Calculations on TiSnO<sub>4</sub> (010) [Cmmm] (6.7 Å film) with PBEsol yield a mean nearest-neighbour distance of 1.945 angstrom, a film thickness (nucleus to nucleus) of 6.002 angstrom and a shortest nearest-neighbor distance of 1.841 angstrom.